First-principles data

## Mg2BeP2 [P21/c]
HSEsol results
calculated lowest direct bandgap: 1.74 eV
D_calc: 2.39 g/cm3
energy relative to the most stable decomposition products: 70 meV per atom

## NaMgF3 (sodium magnesium fluoride) [Pm-3m]
HSE results
calculated lowest direct bandgap: 8.72 eV
D_calc: 2.90 g/cm3
energy relative to the most stable decomposition products: 44 meV per atom
experiment: NaMgF3 (orthorhombic perovskite (neighborite), Pnma): density 3.06 g/cm³

## Rb3TmF6 [Fm-3m]
HSE results
remark: 4f levels left out
calculated lowest direct bandgap: 7.97 eV

## KFeO [I4/mmm]
HSE results
calculated lowest direct bandgap: 1.02 eV

## SrLaCuH6 [Cm]
r2SCANh results
calculated lowest direct bandgap: 0.89 eV
D_calc: 4.99 g/cm3

## Pt3BrCl5 [P1]
r2SCAN+rVV10 results
calculated lowest direct bandgap: 1.38 eV

## RbBeSbF6 [P21]
HSE results
calculated lowest direct bandgap: 7.02 eV

## AgBa2AsO6 [I4/m]
r²SCAN results
calculated lowest direct bandgap: 0.69 eV